Computed values

crystal, symmetry, method, remark, highest zone-center phonon [cm⁻¹]
BaCuZn₂, R3m, DFT (PBEsol), without LO-TO splitting, 205
ordered InAs₀.₈Sb₀.₂, Imm2, DFT (PBEsol), without LO-TO splitting, 218